Simulation summary

r²SCAN gives AuSr2N [Cmcm] a B_0 of 52 GPa.
r²SCAN gives PdLaP [P63/mmc] a net magnetic moment μ of 0.00 μB/atom.
r²SCAN predicts that SrSeO3 [P21/m] has a heat of formation of -2.05 eV atom⁻¹. Experimentally, SrSeO3 (phase not stated) has a formation enthalpy of -250.4 kcal/mol (298 K).
r²SCAN predicts that Mn3Sb [P63/mmc] has a B_0 of 65 GPa.
AFQMC on cohesion (against r²SCAN+rVV10) predicts that rubidium strontium fluoride [R3c] has a change in cohesive energy on going from DFT to auxiliary-field QMC of -0.12 eV atom⁻¹.
HSE06+D3 predicts that C11H15BF2 [P-1] has a heat of formation of -0.38 eV atom⁻¹.
r²SCAN predicts that Ga6Fe6Y [Immm] has a V/N of 14.2 A^3/atom.
HSE gives Sb4Te3Se3 [Cm] a computed direct band gap of 0.17 eV and a computed E_g (with SOC) of 0.17 eV. Experiment gives Sb2Se1.5Te1.5 (alloy) an optical gap of 0.09 eV (optical properties).
r²SCAN gives IrBa2N2 [I4/mmm] a largest site-resolved magnetic moment of 0.18 μ_B, a μ_0M_s of 0.07 T and a modulus of the electron spin polarization P(E_F) of 25 %.
r²SCAN+U predicts that Ni9Na5O16 [P2/m] has a V/N of 10.0 A^3/atom.
PBEsol+DMFT at 600 K with a fixed double counting, paramagnetic predicts that Sn13Co2 [P-1] has an energy gap from paramagnetic DMFT of 0.0 eV, a DMFT mass enhancement of 1.09, a DMFT Sommerfeld coefficient C_el/T per formula unit of 14.8 mJ/(mol K²), a max. local √⟨m_z²⟩ (DMFT) of 1.34 μ_B and a largest screened local moment along one axis from paramagnetic DMFT of 0.07 μ_B.
r²SCAN gives Al4C2SeS [R3m] a V/N of 16.5 A^3/atom.
r²SCAN predicts that OsYSr2O6 [P21/c] has a shear modulus G of 73 GPa and a Young's modulus (Y) of 189 GPa.
r²SCAN+DMFT at 600 K with a fixed double counting gives Fe5Co4Ge [C2/m] a relative DMFT spectral weight of the magnetic ions at the poorer gap edge (taken as 0 for no gap or a gap set by a wide band) of 0.00 %.
G₀W₀@HSE06 gives MnLi2O2 [P-3m1] (start: HSE06) a bandgap from single-shot GW on top of HSE06 of 5.49 eV, a minimum direct quasiparticle gap within a single spin channel (G_0W_0, HSE06 starting point) of 5.57 eV, a spin splitting of the conduction band edge (HSE06+G0W0) of 0.00 eV and an exchange splitting of the valence band maximum from G0W0 on top of HSE06 of 0.00 eV.
r²SCAN predicts that the Cr6O11 (103) surface [P-1] has an E_surf of 1.23 J m-2.
r²SCAN predicts that Nb6PbS8 [P-3] has a V/N of 18.3 A^3/atom.
r²SCAN gives Bi5Sc6Te [C2/m] a shear modulus G of 38 GPa and a Young's modulus (Y) of 95 GPa.
r²SCANh gives rocksaline MoMgN2 a net magnetic moment μ of 0.00 μB/atom.
r²SCAN gives Nb5As4 [I4/m] a density of 7.46 g cm⁻³, a decomposition energy ΔE_d (compound minus competing phases) of 30 meV/atom, a cohesive energy of the solid of 5.56 eV atom⁻¹ and a DOS at the Fermi level of 0.34 per eV per atom.
HSE predicts that Sr2Sc2(B2O5)(BO3)2 [P-1] has a computed direct band gap of 6.50 eV.
a test of r²SCAN's magnetic order (no splitting calculated) gives BiGdO3 [R-3] (remark: not an altermagnet) an average altermagnetic splitting ⟨ΔE⟩ from HSE06 of 0.000 eV.
r²SCAN predicts that SnV2C MAX phase has a heat of formation of -0.39 eV atom⁻¹.
r²SCAN predicts that the (010) surface of ZrNiZn4 [Cmcm] (no spin) has an E_vac − E_F of 4.34 eV.
r²SCAN+DMFT at 600 K with a fixed double counting gives Ti3ZrN [Pm-3m] (double counting: fixed, bands: r2scan, kelvin: 600) a relative DMFT spectral weight of the magnetic ions at the poorer gap edge (taken as 0 for no gap or a gap set by a wide band) of 0.00 %.
r²SCAN gives Au2Pt [P-3m1] a net magnetic moment μ of 0.00 μB/atom.
PBEsol+DMFT at 600 K with a fixed double counting predicts that Mg3HfNi8 [R3m] has a relative DMFT spectral weight of the magnetic ions at the poorer gap edge (taken as 0 for no gap or a gap set by a wide band) of 0.00 %.
vdW-DF3-opt2 predicts that SiAsS [P-1] has a V/N of 22.8 A^3/atom.
the RPA on formation and cohesion (on r²SCAN's orbitals) predicts that Ba2HCl2F [P4/nmm] has a random-phase-approximation (RPA) formation energy of -2.73 eV atom⁻¹ and a RPA atomization energy per atom of 4.22 eV atom⁻¹.
r²SCAN predicts that MoNbC [Fdd2] has a density of 8.46 g cm⁻³, a decomposition energy ΔE_d (compound minus competing phases) of 85 meV/atom, a cohesive energy of the solid of 6.92 eV atom⁻¹ and a DOS at the Fermi level of 0.46 per eV per atom.
r²SCAN gives AlFeMn [P63/mmc] a largest site-resolved magnetic moment of 3.48 μ_B, a μ_0M_s of 1.73 T, a modulus of the electron spin polarization P(E_F) of 40 % and a ferromagnetic stabilization energy relative to the lowest competing magnetic order of 27 meV per magnetic atom.
HSE predicts that NiGeB2O6 [R-3] has a net magnetic moment μ of 0.20 μB/atom.